| Compound | Symmetry | System | Method | Remark | ω_max(Γ) [1/cm] |
|---|---|---|---|---|---|
| Sc2YAl2N5 | R3m | -1.5% biaxial strain in the (0001) plane | PET-OMat-S+D3(BJ) (machine-learned potential) | without LO-TO splitting | 719 |